Within transition-state theory on CCSD(T)//PBE0-D3(BJ), the gas-phase reaction WOCl4 + HF → WOFCl3 + HCl (remark: not checked against measurements; the barrier from the reactants' complex may be much higher) is found to have a log10 of the effective first-order rate constant in s⁻¹ for 100 Pa of coreactant at 200 °C of -0.4, a log10 of the effective first-order rate constant in s⁻¹ for 100 Pa of coreactant at 300 °C of 0.2 and a log10 of the effective first-order rate constant in s⁻¹ for 100 Pa of coreactant at 400 °C of 0.6. Within optB88-vdW//rev-vdW-DF2, CO₂ on Ir(111) with 13.6 preadsorbed F atoms per nm² (cell cross-section 1.03 nm^2) (remark: the same calculation in rev-vdW-DF2 missed its lab check on clean surfaces; it binds differently on the clean surface) is found to have a ΔΔE_ads vs. clean surface (positive = weaker binding) of -0.61 eV. AlHMe2 adsorbed on fluorinated α-Al2O3(0001), with 15.3 bridging F per nm² (undissociated, 0.73 molecules/nm²) was studied in HSE06-D3//r2SCAN+rVV10 (remark: not checked against measurements; counts from the monomer, though the vapour can be largely dimers), where its E_ads (negative for stable adsorption) equals -0.46 eV. Within LC-ωPBE-D3(BJ)/SMD//B3LYP-D4, the aqueous-phase attack of the HF₂⁻ ion that cleaves the Si–N bond of Si(NH₂)₂F-NHSiH₃ (a cluster representing silicon nitride) (1 further explicit water, etchant at 1 mol/L, associative path) (remark: this method missed its lab check; the change with temperature is unreliable; probably overstates the barrier, as another protonated group would leave first; with so few waters the separated reactants lie too high, so the etchant seems too reactive; ωB97M-V's Si-N barriers are far below those from measured etch rates) is found to have a decadic logarithm of the Eyring–Polanyi rate per bond in s⁻¹ at 80 °C with etchant at 1 mol dm⁻³ of 4.2. MgCu4Sn in F-43m (r2SCAN structure) was studied in LAK + Boltzmann transport with a constant mean free path (remark: the same calculation in r2SCAN missed its lab check; the mean Hall coefficient's sign depends on the scattering that is assumed), where its ordinary R_H at 295 K (low-field limit, negative if electron-like) equals 3.48 ×10⁻¹⁰ m³/C. An O atom (in C5H3F6O2; bonded to H and C; donating an H bond to O) of reacted hexafluoroacetylacetone (enol) (turned into C5H3F6O2 (with H from the slab, on Si)) on Si(111):H with a single H on every topmost Si atom (coverage 0.87 × 10¹⁴ cm⁻²) was studied in HSE06 ΔSCF on r2SCAN+rVV10 geometries (remark: its lab check passed, but had no case like this; other products may be lower), where its O 1s XPS binding energy referred to the vacuum level of the surface before adsorption and calibrated to a single measured peak equals 538.17 eV. An In atom (neighbours O at 2.13, 2.15, 2.16, 2.17, 2.18 and 2.42 Å; nearest metal Ga at 2.86 Å; 5.12 Å from the defect) at an O vacancy holding one H (charge 0; as H on metal; the missing O was bonded to 1 Ga and 3 Zn; nearest metals Zn at 1.7 Å, Ga at 1.8 Å, Zn at 2.0 Å, In at 3.2 Å and Ga at 3.5 Å) in amorphous multicomponent oxide with In, Ga and Zn cations in a mole ratio of 3:2:1 was studied in r2SCAN (remark: a learned potential made the glass; this form is never the stable one in HSE06), where its l = 0 component of the spin population in the atom's PAW augmentation sphere equals 0.002 electrons, its on-site p spin magnetisation within the PAW radius equals 0.002 electrons and its n_d↑ − n_d↓ in the atom's PAW sphere equals 0.002 electrons. Within LAK on r2SCAN geometries, an O atom (bonded to 4 In at 2.11 to 2.29 Å) in a-InZnO (In:Zn = 5:1) (melt-quench model no. 2, without defects) (remark: such values missed their lab check; a learned potential made the glass) is found to have a ¹⁷O C_Q of 2.94 MHz. ZrB₂ in P6/mmm (AlB₂-type crystal, [11̄00] shear loading on (0001), cell otherwise free to relax) was studied in r2SCAN (remark: past the first instability in r2SCAN), where its Zr-B bond length (most elongated bond of this type) under a shear strain of 24.5% equals 2.949 Å, its Zr-B bond length (most elongated bond of this type) under a shear strain of 28% equals 3.005 Å and its Zr-B bond length (most elongated bond of this type) under a shear strain of 31.5% equals 3.061 Å. The reaction [C2H3O2]* + Ru(tmm)(CO)3 → [C2H3O2]Ru(tmm)(CO)2* + CO (Ru(tmm)(CO)3 = tricarbonyl(trimethylenemethane)ruthenium) at a full inhibitor layer of acetic acid (bound by AcOH + OH* → C2H3O2* + H2O; 3.9 per nm²), less one molecule per cell, on amorphous Ta₂O₅ with 4.7 OH/nm² (surface cell area 1.27 nm², p = 10 Pa) was studied in transition-state theory on rev-vdW-DF2//r2SCAN+rVV10 (remark: not checked against measurements; from a constrained structure, not a true saddle; one patch of a glass that a learned potential made; the slab has a lower form; with estimated vibrations), where its log10 of the net rate per site in s⁻¹ at 150 °C, ignoring competing reactions equals -11.3, its log10 of the net rate per site in s⁻¹ at 250 °C, ignoring competing reactions equals -9.4 and its log10 of the net rate per site in s⁻¹ at 350 °C, ignoring competing reactions equals -8.0. Within ωB97M-V without VV10//ωB97X-D3(BJ), gaseous SbH2(NHMe) (name: dihydrido(methylamido)antimony) is found to have a magnitude of the dipole moment of 0.83 D. the gas-phase dissociative ionization e⁻ + BHMeCl → BMeCl + H⁺ + 2 e⁻ was studied in PBE0-D3(BJ)//ωB97X-D3(BJ) (remark: not checked against measurements), where its E_th (thermochemical, 0 K) equals 17.89 eV. Within r2SCAN molecular dynamics, one impact of a neutral 66 eV Ar atom on (0001) face of graphite (incidence along the surface normal, impact parameters of 0.70 Å and 0.72 Å with respect to two first-layer C atoms, surface temperature 0 K, depth counted downward from the top host atom) (remark: one trajectory, not a mean) is found to have a projectile depth after 23.8 fs of -0.08 Å, a projectile depth after 31.4 fs of 0.54 Å, a projectile depth after 135.1 fs of 2.05 Å, a projectile depth after 305.7 fs of 1.13 Å, a projectile depth after 476.9 fs of -1.19 Å and a projectile depth after 681.1 fs of -1.06 Å. An ordered monolayer of the phosphonic acid C6H7O3P (R-PO(OH)2 → RPO3* + H2, R = phenyl) on clean Co(0001) was studied in optB88-vdW on rev-vdW-DF2 geometries (remark: not checked against measurements; a small difference, which magnifies errors), where its incremental reaction energy per added molecule (3.17 → 3.81 nm⁻², negative if exothermic) equals -2.4 eV and its incremental reaction energy per added molecule (3.81 → 4.76 nm⁻², negative if exothermic) equals -3.4 eV. Within HSE06, the O-O pair (O_P–O_P) in zinc-blende InP (ground-state structure at each charge state q) is found to have a ΔE_form at ε_vol = -1.5% (hydrostatic), q = +2, E_F at VBM of -134 meV, a ΔE_form at ε_vol = +1.5% (hydrostatic), q = +2, E_F at VBM of 118 meV, a formation energy relative to the unstrained crystal at -2% biaxial strain in the (001) plane, most stable orientation, defect charge +2, Fermi energy at the valence band edge of -62 meV, a formation energy relative to the unstrained crystal at +2% biaxial strain in the (001) plane, most stable orientation, defect charge +2, Fermi energy at the valence band edge of 351 meV, a strain-induced shift in formation energy for the lowest-energy defect orientation, uniaxial stress along [110], -1% strain, q = +2, E_F = E_VBM of 11 meV and a strain-induced shift in formation energy for the lowest-energy defect orientation, uniaxial stress along [110], +1% strain, q = +2, E_F = E_VBM of 32 meV. Within LAK on r2SCAN geometries, a Ga atom (bonded to 4 O; 3.60 Å from the defect) at an O vacancy holding two H (charge +2; as one H on metal and a hydroxyl; the missing O was bonded to 1 In, 1 Ga and 1 Zn; nearest metals Ga at 1.8 Å, In at 2.4 Å, Zn at 2.5 Å, Zn at 3.0 Å and Ga at 3.6 Å) in amorphous-phase InGaZnO₄ (remark: such values missed their lab check; a learned potential made the glass) is found to have a ⁷¹Ga quadrupole coupling C_Q (eQV_zz/h) of -15.4 MHz. Within r2SCAN, a-In-Ga-Zn-O (In:Ga:Zn = 5:1:3) containing an O_i defect (peroxo site, q = 0 geometry: d(O–Zn) = 1.97 Å, d(O–In) = 2.35 Å, d(O′–In) = 2.11 and 2.16 Å, E_F = E_C, vs. ½O₂) (remark: a learned potential made the glass; not checked against measurements, and a related check on crystals missed; one site in one model) is found to have an energy of formation for charge state 0 of 1.05 eV and an energy of formation for charge state -2 of 0.04 eV. L10 CuAu (J ∥ [100] on (001), single crystal, Fuchs-Sondheimer-type diffuse surfaces with p = 0) was studied in RPBE + a Boltzmann size-effect model (remark: not checked against measurements; its bulk resistivity comes from a calculation that missed its lab check; the lattice has imaginary phonons at 295 K in one or more functionals), where its square-wire resistivity at 295 K and 5 nm linewidth equals 17.2 μΩ cm, its square-wire resistivity at 295 K and 10 nm linewidth equals 10.8 μΩ cm and its square-wire resistivity at 295 K and 20 nm linewidth equals 7.30 μΩ cm. the reaction NH₃* + Cl* → NH₂* + HCl* on Si-terminated tetragonal MoSi₂(112) was studied in harmonic transition-state theory on rev-vdW-DF2 (remark: this method missed its lab check on barriers), where its log10 of the reverse rate constant in s⁻¹ at 300 °C, per site at unit coverages equals 12.5. trisilylamine adsorbed on bare Pt(111) (coverage 0.94 per nm², reacted: split into Si3NH3 (on Pt) and 6 × H (on Pt), 6 Si-H bonds opened) was studied in vdW-DF2, where its shortest bond from adsorbate Si to surface Pt equals 2.35 Å. Within harmonic transition-state theory on optB88-vdW//rev-vdW-DF2, the reaction Ti(CH3CH(CH3)O)4(NH3)* → Ti(CH3CH(CH3)O)4* + NH3* on N/Ti-terminated TiN(100) (remark: the same calculation in rev-vdW-DF2 missed its lab check on barriers; no saddle was found on the path) is found to have a log10 k_f(200 °C) in s⁻¹ of 12.9, a log10 k_f(300 °C) in s⁻¹ of 13.1, a log10 k_f(400 °C) in s⁻¹ of 13.1 and a log10 of the reverse rate constant in s⁻¹ at 300 °C, per site at unit coverages of 8.8. the pre-reaction complex of the gas-phase ligand exchange AlH(CH₃)₂ + SiH₂I₂ → AlH(CH₃)I + SiH₂ICH₃ (singlet state) was studied in ωB97X-D3(BJ), where its Si–C distance (bond formed in the reaction) equals 4.64 Å and its Mayer bond order of the Si–C bond formed in the reaction equals 0.00. Within r2SCAN, an O atom (bonded to 2 Ga and 1 Zn; 3.52 Å from the defect) at interstitial H (charge -1; as a hydroxyl; nearest metals Zn at 2.5 Å, Ga at 2.5 Å, In at 2.7 Å, Ga at 2.8 Å and Ga at 2.8 Å) in amorphous multicomponent oxide with In, Ga and Zn cations in a mole ratio of 2:2:1 (remark: such values missed their lab check; a learned potential made the glass; metals trap two of the electrons, and in HSE06 such forms are almost never as stable as charge +1) is found to have a ¹⁷O C_Q of 4.74 MHz and an EFG tensor asymmetry of 0.43. an unsupported 8-cation-layer (110) slab cleaved from ferroelectric o-ZrO₂ (Pca21) (polar along c, 1 × (2 N in place of 3 O) on each face of the 37 Å² cell) was studied in r2SCAN+rVV10 (remark: not checked against measurements), where its E_surf (mean of both faces, relative to the crystal and free NH3 and H2O at 0 K) equals 3.88 J/m^2, its total energy referenced to the monoclinic (P21/c) bulk crystal and isolated NH₃ and H₂O at T = 0 K equals 1159.3 meV per cation, its parent bulk phase energy with the monoclinic (P21/c) bulk set to zero equals 34.8 meV per cation, its oxygen-to-nitrogen exchange reaction energy of the bare film with NH₃, evolving H₂O, per 3 O replaced by 2 N (negative when favoured) equals 4.624 eV, its size of the vacuum-level shift from one face to the other equals 0.01 eV and its change in ionization potential relative to the bare film (from the bulk VBM, averaged over both surfaces) equals -0.16 eV.